Q: What does HSE06 give for WRu$_{2}$Ge (tungsten ruthenium germanide) (#123)?
A: The bulk modulus is 302 GPa.

Q: What does PBEsol give for TaTi2SiC4 (P3m1)?
A: The bulk modulus is 191 GPa.

Experimentally, BeSe (zincblende, F-43m) at ambient pressure has a bulk modulus of 92 GPa.
Task: estimate the AFQMC result for zinc blende beryllium selenide (#216) (under 10 GPa pressure).
Answer: bulk modulus 122 GPa

Task: estimate the PET-OMat-S (machine-learned potential) result for Zr$_{2}$WIn intermetallic (#123).
Answer: bulk modulus 115 GPa

Q: What does PBEsol give for Zn$_{2}$BiS (zinc bismuth sulfide) (#166)?
A: The bulk modulus is 69 GPa.

Task: estimate the PBEsol result for LaScGa$_{2}$ intermetallic (#225).
Answer: bulk modulus 70 GPa

Task: estimate the rVV10 result for ClIO$_{2}$Tl$_{2}$ (#25).
Answer: bulk modulus 33 GPa

Q: What does PBEsol give for MgNb$_{2}$B$_{6}$ (magnesium niobium boride) (#191)?
A: The bulk modulus is 254 GPa.

Q: What does SevenNet-0 (machine-learned potential) give for Ti$_{2}$AgAl$_{3}$ intermetallic (#166)?
A: The bulk modulus is 117 GPa.

Task: estimate the HSE06 result for RuCoNiAl3 (P4mm).
Answer: bulk modulus 194 GPa

Q: What does PET-OMat-S (machine-learned potential) give for Zr$_{2}$TiFe$_{3}$ intermetallic (#166)?
A: The bulk modulus is 125 GPa.

Q: What does PET-OMat-S (machine-learned potential) give for Ag$_{4}$Zn$_{2}$Ge (silver zinc germanide) (#65)?
A: The bulk modulus is 77 GPa.

Q: What does PBEsol give for CdPbTe$_{2}$ (cadmium lead telluride) (#166)?
A: The bulk modulus is 50 GPa.

Task: estimate the PET-OMat-S (machine-learned potential) result for Hf2RuCu (P4/mmm).
Answer: bulk modulus 154 GPa

Task: estimate the PBEsol result for Cu$_{2}$S$_{2}$Se$_{2}$SnZn (#113) (2:2 superlattice).
Answer: bulk modulus 72 GPa

Task: estimate the PBEsol result for Ca$_{2}$AuIn intermetallic (#123).
Answer: bulk modulus 46 GPa

Q: What does PBEsol give for Mg$_{2}$AgSb (magnesium silver antimonide) (#225)?
A: The bulk modulus is 57 GPa.

Q: What does PBEsol give for TiCoPtAl intermetallic (#119)?
A: The bulk modulus is 206 GPa.

Q: What does MACE-MPA-0 (machine-learned potential) give for Lu$_{2}$CuAl$_{3}$ intermetallic (#156)?
A: The bulk modulus is 82 GPa.

Task: estimate the PET-OMAD-S (machine-learned potential) result for BaAgZn$_{2}$ intermetallic (#160).
Answer: bulk modulus 42 GPa

Q: What does PBEsol give for YFe2P2 (I4/mmm)?
A: The bulk modulus is 170 GPa.

Task: estimate the PBEsol result for Al$_{4}$InP$_{4}$Sb (#82).
Answer: bulk modulus 75 GPa

Q: What does revPBE0 give for Bi$_{2}$AlGaO$_{6}$ (bismuth aluminum gallium oxide) (#8) (remark: doubtful: the cell is unstable against strain in DFT)?
A: The bulk modulus is 84 GPa.

Q: What does PBEsol give for Zr$_{2}$RuCo$_{3}$ intermetallic (#166)?
A: The bulk modulus is 215 GPa.

Q: What does PET-OMat-S (machine-learned potential) give for K$_{2}$LiNaTe$_{4}$Zn$_{2}$ (#21)?
A: The bulk modulus is 18 GPa.

Task: estimate the MACE-MPA-0 (machine-learned potential) result for AgCs$_{5}$O$_{2}$Te (#123).
Answer: bulk modulus 19 GPa

Q: What does HSE06 give for SrAlLaIn intermetallic (#99)?
A: The bulk modulus is 39 GPa.

Q: What does PET-OMat-S (machine-learned potential) give for Cu2InSnSb2 (R3m) (remark: doubtful: it relaxed to a cell whose proportions differ from the given one's by over 8%)?
A: The bulk modulus is 65 GPa.

Q: What does rVV10 give for BrHgI$_{2}$ (#1)?
A: The bulk modulus is 14 GPa.

Task: estimate the PBEsol result for AsCsGe (#156).
Answer: bulk modulus 33 GPa

Q: What does r²SCAN give for CdMgSe$_{2}$TeZn (#1)?
A: The bulk modulus is 50 GPa.

Q: What does PBEsol give for NiAu$_{5}$ intermetallic (#65)?
A: The bulk modulus is 180 GPa.